At the r²SCAN level, AlGa3Rh2Sc2 [Cm, #8] shows an enthalpy of formation of -0.8 eV/atom.
According to r²SCAN, ReThB4 [Cmmm, #65] has an enthalpy of formation of -0.6 eV/atom.
At the r²SCAN level, Au2ZnGa8 [C2/m] shows an enthalpy of formation of 0.0 eV/atom.
At the r²SCAN level, InPt6V [P4/mmm, #123] shows an enthalpy of formation of -0.5 eV/atom.
At the r²SCAN level, Li3WRh4 [I4/mmm] shows an enthalpy of formation of -0.2 eV/atom.
According to r²SCAN, TmVO4 [I41/amd] has an enthalpy of formation of -3.3 eV/atom.
At the r²SCAN level, Ga2Ti5Sb2 [Cmce, #64] shows an enthalpy of formation of -0.6 eV/atom.
At the r2SCAN+rVV10 level, PtPdBr6 [P-31m, #162] shows an enthalpy of formation of -0.3 eV/atom.